{"formula": "Mo₃S₂SeTe₃", "sg": "Cm", "case": "2D sheet, 1 layer", "xc": "DFT-HSE06", "calculated minimum direct band gap [eV]": 1.779}
{"formula": "Al₂S₃(100) surface", "sg": "C2/m", "case": "7.4 Å film", "xc": "HSE12", "calculated minimum direct band gap [eV]": 3.129, "experiment": "bulk Al2S3 (P61): band gap = 4.1 eV"}